a-GaZnO (Ga:Zn = 1:5), Zn atom (neighbours O at 1.92, 1.97 and 1.98 Å; H at 1.66 Å; nearest metal Zn at 2.52 Å; 1.66 Å from the defect) at interstitial H (charge -1; as H on metal; nearest metals Zn at 1.7 Å, Zn at 1.7 Å, Ga at 2.9 Å, Zn at 3.2 Å and Zn at 3.2 Å) by r2SCAN ΔSCF (remark: not checked against measurements; a learned potential made the glass; usually not the lowest form at this charge; without the cell's charged background, about 0.2 eV higher per unit of positive charge) => ΔEB(Zn 2p) with respect to the pristine-film Zn average -0.31 eV
amorphous Ga-Zn oxide (Ga:Zn = 5:1), Zn atom (neighbours O at 2.02, 2.03, 2.04, 2.07 and 2.16 Å; nearest metal Ga at 2.92 Å), defect-free, quenched sample 7 by HSE06 ΔSCF on r2SCAN geometries (remark: not checked against measurements; a learned potential made the glass) => ΔEB(Zn 2p) with respect to the pristine-film Zn average 0.00 eV
amorphous phase of In-Ga-Zn-O with 5:1:6 cation stoichiometry, Zn atom (neighbours O at 1.90, 1.97, 1.99 and 2.09 Å; nearest metal Ga at 2.93 Å; 3.14 Å from the defect) at interstitial H (charge +1; as a hydroxyl; nearest metals Zn at 2.4 Å, Ga at 2.6 Å, Zn at 2.6 Å, Zn at 2.7 Å and In at 2.8 Å) by LAK ΔSCF on r2SCAN geometries (remark: not checked against measurements; a learned potential made the glass; without the cell's charged background, about 0.2 eV higher per unit of positive charge) => ΔEB(Zn 2p) with respect to the pristine-film Zn average 0.47 eV
a-InZnO (In:Zn = 1:3), Zn atom (with a share of the trapped electrons; neighbours O at 1.97, 2.04 and 2.36 Å; nearest metal Zn at 2.51 Å; 1.59 Å from the defect) at an O vacancy with one H 2.2 Å away (charge -1; as H on metal; the missing O was bonded to 1 In and 3 Zn; the metals nearest to the vacant site are Zn at 1.6 Å, In at 1.9 Å, Zn at 2.1 Å, Zn at 2.2 Å and Zn at 3.2 Å) by HSE06 ΔSCF on r2SCAN geometries (remark: not checked against measurements; a learned potential made the glass; the structure isn't a minimum in HSE06; it may ionize in a larger cell; metals trap two of the electrons, and in HSE06 such forms are almost never as stable as charge +1; without the cell's charged background, about 0.2 eV higher per unit of positive charge) => ΔEB(Zn 2p) with respect to the pristine-film Zn average 0.19 eV
a-InZnO (In:Zn = 1:2), Zn atom (neighbours O at 1.97, 1.98 and 1.99 Å; H at 1.63 Å; nearest metal Zn at 2.85 Å; 1.63 Å from the defect) at an O vacancy holding one H (charge -1; as H on metal; the missing O was bonded to 5 Zn; nearest metals Zn at 1.8 Å, Zn at 1.9 Å, Zn at 2.1 Å, Zn at 2.2 Å and Zn at 2.3 Å) by r2SCAN ΔSCF (remark: not checked against measurements; a learned potential made the glass; it may ionize in a larger cell; metals trap two of the electrons, and in HSE06 such forms are almost never as stable as charge +1; without the cell's charged background, about 0.2 eV higher per unit of positive charge) => ΔEB(Zn 2p) with respect to the pristine-film Zn average 0.12 eV
a-InZnO (In:Zn = 2:1), Zn atom (with a share of the trapped electrons; neighbours O at 1.97, 2.07 and 2.14 Å; nearest metal In at 2.60 Å; 1.72 Å from the defect) at an O vacancy (charge 0; the missing O was bonded to 1 In and 2 Zn; nearest metals Zn at 1.7 Å, In at 1.8 Å, Zn at 2.4 Å, In at 3.5 Å and In at 3.5 Å) by LAK ΔSCF on r2SCAN geometries (remark: not checked against measurements; a learned potential made the glass; includes a lasting rearrangement of the glass) => ΔEB(Zn 2p) with respect to the pristine-film Zn average 0.26 eV
amorphous phase of In-Ga-Zn-O with 3:2:1 cation stoichiometry, Zn atom (with a share of the trapped electrons; neighbours O at 1.91, 1.97 and 2.06 Å; nearest metal Ga at 2.52 Å; 2.91 Å from the defect) at interstitial H (charge -1; as a hydroxyl; nearest metals Ga at 2.4 Å, In at 2.8 Å, Zn at 2.9 Å, Zn at 3.0 Å and Ga at 3.6 Å) by HSE06 ΔSCF on r2SCAN geometries (remark: not checked against measurements; a learned potential made the glass; it may ionize in a larger cell; metals trap two of the electrons, and in HSE06 such forms are almost never as stable as charge +1; includes a lasting rearrangement of the glass; without the cell's charged background, about 0.2 eV higher per unit of positive charge) => ΔEB(Zn 2p) with respect to the pristine-film Zn average -0.42 eV
amorphous InGaZn₄O₇ capped with amorphous HfO₂, Zn atom (bonded to 2 O at 2.07 to 2.19 Å and 1 Hf at 3.23 Å; 1.7 Å from the defect's centre; 1.9 Å into the amorphous HfO2 from the interface) at an O vacancy (charge 0; 3.1 Å into the amorphous HfO2 from the interface) in a stack by r2SCAN ΔSCF on HSE06 geometries (remark: atoms' shifts narrowly missed their lab check; one small model of the interface; includes a wider rearrangement of the stack; includes this model's interface dipole) => EB − ⟨EB⟩ for Zn 2p (average taken inside the amorphous InGaZn₄O₇ without the defect) -0.65 eV
ZnSe, Hᵢ, charge +1, atom: Zn with 3 Se at 2.37 Å, 2.1 Å from the defect by HSE06 ΔSCF on r2SCAN geometries (remark: such values missed their lab check, which had only other elements) => EB(Zn 2p) − EB(Zn 2p, perfect crystal) 0.98 eV
amorphous In-Ga-Zn oxide (In:Ga:Zn = 1:1:2), Zn atom (neighbours O at 1.94, 1.99 and 2.04 Å; H at 1.64 Å; nearest metal Zn at 2.70 Å; 1.64 Å from the defect) at an O vacancy with one H 2.1 Å away (charge -1; as H on metal; the missing O was bonded to 2 Ga and 1 Zn; the metals nearest to the vacant site are Ga at 1.4 Å, Ga at 1.4 Å, Zn at 2.1 Å, In at 3.1 Å and Zn at 3.1 Å) by HSE06 ΔSCF on r2SCAN geometries (remark: not checked against measurements; a learned potential made the glass; metals trap two of the electrons, and in HSE06 such forms are almost never as stable as charge +1; without the cell's charged background, about 0.2 eV higher per unit of positive charge) => ΔEB(Zn 2p) with respect to the pristine-film Zn average -0.23 eV
amorphous phase of In-Ga-Zn-O with 1:2:1 cation stoichiometry, Zn atom (neighbours O at 1.94, 1.95, 2.02 and 2.05 Å; nearest metal Ga at 2.97 Å; 2.21 Å from the defect) at interstitial H (charge +1; as a hydroxyl; nearest metals Zn at 2.2 Å, Zn at 2.6 Å, Ga at 2.7 Å, Ga at 2.8 Å and In at 2.9 Å) by LAK ΔSCF on r2SCAN geometries (remark: not checked against measurements; a learned potential made the glass; without the cell's charged background, about 0.2 eV higher per unit of positive charge) => ΔEB(Zn 2p) with respect to the pristine-film Zn average -0.04 eV
amorphous Ga-Zn oxide (Ga:Zn = 1:1), Zn atom (neighbours O at 1.95, 1.96, 2.00 and 2.05 Å; nearest metal Zn at 3.04 Å), defect-free, quenched sample 5 by HSE06 ΔSCF on r2SCAN geometries (remark: not checked against measurements; a learned potential made the glass) => ΔEB(Zn 2p) with respect to the pristine-film Zn average -0.12 eV